Simulation summary

With rev-vdW-DF2, we obtain for the reaction NH3* + O* → NH2* + OH* on Al-terminated Al3Ta(110) (remark: this method missed its lab check) an activation barrier from the separately adsorbed reactants of 0.46 eV. Calculations on the reaction O-H* + Hf(MeCp)2Me2 → O-Hf(MeCp)Me2* + MeCpH (Hf(MeCp)2Me2 = dimethylbis(methylcyclopentadienyl)hafnium) on β-Si3N4(0001) with 6.0 × 10¹⁴ cm⁻² OH and 6.0 × 10¹⁴ cm⁻² NH (in-plane cell area 1.50 nm²) with r2SCAN+rVV10 (remark: the slab has a lower form) yield a Bader charge of the reacting O atom at the transition state of -1.58 e, a Bader charge of the reacting H atom at the transition state of 0.18 e and a Bader charge of the reacting Hf atom at the transition state of 2.23 e. Calculations on gaseous nBu (name: butyl radical) with CCSD(T)//ωB97X-D3(BJ) (remark: not checked against measurements) yield a vertical ionization energy of 8.32 eV and an adiabatic ionization energy (the cation is rearranged) of 7.13 eV. Calculations on the reaction NH2* + aniline → NHPh* + NH3 on Si(100)-(2×1), with one NH2 and one H on each dimer, and every NH2 on the same side of the row (1.18 nm² cell) with optB88-vdW//r2SCAN+rVV10 (remark: r2SCAN+rVV10 missed its lab check on barriers) yield an activation barrier (from the adsorbed state) of 1.46 eV and a transition-state energy (relative to the separated reactants) of 0.70 eV. Calculations on the gas-phase ion-pair formation e⁻ + SiF3(StBu) → SiF3⁻ + StBu⁺ (rearranged) + e⁻ with r2SCAN-D4//ωB97X-D3(BJ) (remark: not checked against measurements) yield a thermochemical threshold energy at 0 K of 7.98 eV. With r2SCAN meta-GGA, we obtain for zinc replacing silicon in α-quartz silica in P3221, trigonal (total spin moment of 1 μB in the +1 charge state and 0 μB in the 0 charge state, with a metastable structure in the +1 charge state) (remark: it has rearranged away from the named sites; the same atoms are lower as another defect; the spin is unsure; one vibration describes it poorly; from an extrapolated curve; such values missed their lab check) a Huang Rhys factor (charge +1, from the geometry of charge 0) of 35. Calculations on the reaction HCl* → Cl* + H* on Al-terminated θ-CuAl2(001) precovered with 5.5 Cl per nm² (slab cell with a surface area of 1.46 nm²) with r2SCAN+rVV10//rev-vdW-DF2 (remark: the same calculation in rev-vdW-DF2 missed its lab check on clean surfaces' barriers; any barrier to entering the layer is left out) yield an energy of the transition state relative to the gas-phase reactant of 0.19 eV. With rev-vdW-DF2, we obtain for adsorbed CH2CH on W(110) a net Bader charge on the adsorbate of -1.07 e, a work function change on adsorption (one adsorbate per 1.14 nm²) of -0.33 eV and a highest harmonic wavenumber of the adsorbate of 2950 cm-1. With a collision-limit estimate on PBE0-D3(BJ), we obtain for the gas-phase reaction ZrCp2Cl2 → ZrCp2Cl + Cl (remark: not checked against measurements) a log10 of an upper bound on the high-pressure rate constant in s⁻¹ (200 °C) of -29.1, a log10 of an upper bound on the high-pressure rate constant in s⁻¹ (300 °C) of -21.0 and a log10 of an upper bound on the high-pressure rate constant in s⁻¹ (400 °C) of -15.3. Calculations on an AbC BaC-stacked antiparallel heterobilayer of PtSe2 on ZrS2 (site letters run upward, cations lowercase and anions uppercase, layers constrained to equal in-plane lattice constants) with rev-vdW-DF2 with spin-orbit coupling (remark: not checked against measurements; rough, as the gap is nearly or fully closed) yield a valence band maximum relative to the vacuum above (at Γ) of -5.622 eV, a share of the valence band maximum on layer 1 from the bottom of 0.00 %, a share of the valence band maximum on layer 2 from the bottom of 100 %, a conduction band minimum relative to the vacuum above (at M) of -5.537 eV, a share of the conduction band minimum on layer 1 from the bottom of 99 % and a share of the conduction band minimum on layer 2 from the bottom of 1 %. Calculations on the reaction Ru(tmm)(CO)3 → Ru(tmm)(CO)2* + CO (Ru(tmm)(CO)3 = tricarbonyl(trimethylenemethane)ruthenium) at a full inhibitor layer of (dimethylamino)trimethylsilane (bound by SiMe3(NMe2) + H* → SiC3H9* + C2H7N; 2.5 per nm²) on model Ru native oxide: disordered RuO2 overlayer on Ru(0001), 3.8 OH per nm² (surface cell area 1.57 nm², p = 10 Pa) with transition-state theory on optB88-vdW//r2SCAN+rVV10 (remark: not checked against measurements; a surface atom is drawn up, over an unknown barrier; from a constrained structure, not a true saddle; its electronic state is in doubt; one patch of a glass that a learned potential made; the true top may be higher; with estimated vibrations) yield a log10 of the net rate per site in s⁻¹, ignoring competing reactions (150 °C) of -18.7, a log10 of the net rate per site in s⁻¹, ignoring competing reactions (250 °C) of -15.4 and a log10 of the net rate per site in s⁻¹, ignoring competing reactions (350 °C) of -13.1. Calculations on the gas-phase addition pathway from WO2Cl2 + H2O to WO(OH)2Cl2 with r2SCAN-D4//ωB97X-D3(BJ) (remark: not checked against measurements) yield a reaction enthalpy at 298 K of -49.0 kJ/mol. Calculations on the reaction Al(C2H5)3* → Al(C2H5)2* + C2H5* on Al/Ni-terminated NiAl(110) precovered with 1.8 (Cp) per nm² (1.64 nm² cell) with harmonic transition-state theory on RPBE//rev-vdW-DF2 (remark: only an estimate, as no saddle converged; may be too fast, as any rise to the separated fragments isn't counted) yield a log10 of the reaction probability per collision from the gas (300 °C, if the layer doesn't block it) of -12.2. With r2SCAN+rVV10, we obtain for a substrate-free Hf0.5Zr0.5O2 film 6 cation layers thick, cut parallel to the (001) plane of the non-polar Pbcn crystal (indexed with a = 5.0 Å, b = 5.7 Å, c = 5.2 Å, alternating Hf/Zr layers, coverage of 2 H2O per 28 Å² surface cell on each side) (remark: not checked against measurements; sensitive to the arrangement of H) a magnitude of the difference between its faces' vacuum levels of 0.01 eV and a change in ionisation energy from the bare film (from the bulk band edge, mean of both faces) of -0.48 eV. With r2SCAN+rVV10, we obtain for Ga-doped wurtzite Al0.75Sc0.25N with Ga on 8.33% of cation sites ((0001) film biaxially strained by -2%, one Al32Sc12Ga4N48 SQS, P reversal in 48 f.u., lowest path found, path unconstrained) (remark: not checked against measurements) a switching barrier of 87.0 meV per formula unit. Calculations on the loss of one H atom from adsorbed CNH2 to the Ru(10-15) surface, leaving CNH* and H* with RPBE//rev-vdW-DF2 (remark: not checked against measurements) yield a reaction energy (each species adsorbed separately) of -0.65 eV. With r2SCAN meta-GGA, we obtain for tetragonal (P42/nmc) Hf0.5Zr0.5O2 with Gd on 12.5% of the cation sites and compensating vacancies on 3.12% of the O sites (clamped to the polar phase's (001) plane at +2% biaxial strain, in its own lowest orientation, one quasi-random Hf14Zr14Gd4O62 cell) (remark: not checked against measurements; the tetragonal cell is distorted, and is tetragonal only on average; 4f levels left out) a calculated band gap (counting any defect levels) of 4.46 eV. With r2SCAN meta-GGA, we obtain for Zr at the Σ3 (110) twist grain boundary in bcc Mo (one solute atom per 0.84 nm²) (remark: not checked against measurements) a free-surface segregation energy from a substitutional site in bulk Mo (negative if bound) (solute at its most stable site on either fracture surface) of -1.04 eV. With ωB97M-V/SMD//B3LYP-D4 with no outer waters, we obtain for the aqueous conversion of [Ru(C3H2O4)(H2O)4] (octahedral, singlet, ligand bound by 2 carboxyl O) to [Ru(C3H2O4)(H2O)5] (octahedral, singlet, ligand bound by 1 carboxyl O) (balanced by liquid water; ligand, in any protonation state: malonate) (remark: not checked against measurements) a standard Gibbs energy change at 25 °C of 18.9 kJ/mol. With r2SCAN meta-GGA, we obtain for a Ga atom (bonded to 4 O; 2.71 Å from the defect) at an O vacancy (charge +2; the missing O was bonded to 1 In and 2 Zn; nearest metals In at 2.2 Å, Zn at 2.4 Å, Zn at 2.5 Å, Ga at 2.7 Å and Ga at 2.8 Å) in glassy InGaZnO4 (remark: not checked against measurements; a learned potential made the glass; without the cell's charged background, about 0.2 eV higher per unit of positive charge; with the core hole its sign may differ) an initial-state Ga 1s binding-energy shift (relative to its element's mean in the defect-free film) of 0.48 eV and an initial-state Ga 1s binding-energy shift (relative to the same atom without the defect) of 0.35 eV. Calculations on an O atom (bonded to 1 In, 1 Ga and 2 Zn at 1.93 to 2.25 Å) in amorphous In-Ga-Zn-O (In:Ga:Zn = 3:1:2) (defect-free quenched configuration #6) with r2SCAN meta-GGA (remark: such values missed their lab check; a learned potential made the glass) yield a quadrupole coupling C_Q of ¹⁷O of 1.57 MHz and a field-gradient asymmetry η of 0.18. Calculations on an O atom (bonded to 2 In and 1 Zn; 3.00 Å from the defect) at interstitial H (charge -1; as a hydroxyl; nearest metals Zn at 2.3 Å, Ga at 2.4 Å, In at 2.6 Å, In at 2.6 Å and In at 2.9 Å) in amorphous In-Ga-Zn-O (In:Ga:Zn = 10:1:1) with LAK on r2SCAN geometries (remark: such values missed their lab check; a learned potential made the glass; it may ionize in a larger cell; metals trap two of the electrons, and in HSE06 such forms are almost never as stable as charge +1; includes a lasting rearrangement of the glass) yield a quadrupole coupling C_Q of ¹⁷O of 4.56 MHz. Calculations on the gas-phase ligand exchange Pt(CH2CHCH2)2 + Zn(C2H5)2 → Pt(CH2CHCH2)(C2H5) + Zn(CH2CHCH2)(C2H5) with ωB97M-V//ωB97X-D3(BJ) yield a Eckart tunneling factor at the highest transition state (100 °C) of 1, a Eckart tunneling factor at the highest transition state (200 °C) of 1, a Eckart tunneling factor at the highest transition state (300 °C) of 1 and a Eckart tunneling factor at the highest transition state (400 °C) of 1. With harmonic transition-state theory on optB88-vdW//rev-vdW-DF2, we obtain for the loss of one O atom from adsorbed CF3C(O)O to the Ir(211) surface, leaving CF3CO* and O* (remark: the same calculation in rev-vdW-DF2 missed its lab check on barriers) a log10 of the forward rate constant in s⁻¹ (200 °C) of 0.4, a log10 of the forward rate constant in s⁻¹ (300 °C) of 2.5, a log10 of the forward rate constant in s⁻¹ (400 °C) of 4.0 and a log10 of the backward rate constant in s⁻¹ (300 °C, per site at unit coverages) of 0.4. With r2SCAN+rVV10//rev-vdW-DF2, we obtain for the step in which adsorbed TaI5 and adsorbed SiH3 react to give adsorbed TaI4 and adsorbed SiH3I on Si-terminated TaSi2(10-12) (remark: this method puts whole depositions too far uphill) a reaction energy (each species adsorbed separately) of 0.12 eV. With ωB97M-V//r2SCAN+rVV10, we obtain for the etch step CH3F(g) → CH3 (on 1 O) + F (on 1 Ti) (CH3F breaking its C-F bond) on bare anatase TiO2(101) surface (1.16 nm² slab cell) (remark: not checked against measurements) an activation barrier (from the adsorbed state) of 1.74 eV, a transition-state energy (relative to the separated reactants) of 1.08 eV and a reverse barrier of 2.35 eV. Calculations on gaseous RuMeCl2 (name: dichloro(methyl)ruthenium) with PBE0-D3(BJ)//ωB97X-D3(BJ) (remark: not checked against measurements) yield a vertical ionization energy of 9.16 eV, a vertical electron affinity of 2.24 eV, an adiabatic electron affinity of 2.38 eV and an anion vertical detachment energy of 2.52 eV. Calculations on Ge on C's site in C in Fd-3m (neutral) with HSE06 hybrid DFT yield an on-site force constant of Ge (in any direction) of 55.0 eV/Å². Calculations on Gd-doped wurtzite Al0.67Sc0.33N with Gd on 12.5% of cation sites (zero stress, single Al26Sc16Gd6N48 SQS, homogeneous polarization switching via the nonpolar h-BN-like phase) with DFT (PBEsol) (remark: not checked against measurements) yield a switching barrier of 78.3 meV per formula unit and an energy of the reversed state relative to the start, with the dopants left in place of 9.5 meV per formula unit. With ωB97M-V//ωB97X-D3(BJ), we obtain for the production of NH2⁻ plus GaF by dissociative attachment of a free electron to vapor-phase GaF(NH2) (remark: not checked against measurements) a thermochemical threshold energy at 0 K of 0.45 eV. Calculations on a free-standing (001) film of 4 cation layers cut from polar orthorhombic (Pca21) ZrO2 (polar axis c, bare, faces named by its polarization as cut) with r2SCAN+rVV10 (remark: not checked against measurements; the film left that phase as it relaxed, and what it became depends on the search) yield a mean bond length in cation layer 1 (counted from the polarization's positive face) of 2.061 Å, a mean bond length in cation layer 2 (counted from the polarization's positive face) of 2.118 Å, a mean bond length in cation layer 3 (counted from the polarization's positive face) of 2.118 Å and a mean bond length in cation layer 4 (counted from the polarization's positive face) of 2.061 Å. With rev-vdW-DF2, we obtain for MoH2(cyclo[CCHCHCHCH])Cp adsorbed on Si-terminated tetragonal MoSi2(112) a shortest bond from adsorbate Mo to surface Si of 2.45 Å, a shortest bond from adsorbate Mo to surface Mo of 3.38 Å, a shortest bond from adsorbate C to surface Si of 1.92 Å, a shortest bond from adsorbate H to surface Mo of 1.83 Å, a shortest bond from adsorbate H to surface Si of 1.77 Å and a longest Mo-C bond length within the adsorbate of 2.40 Å.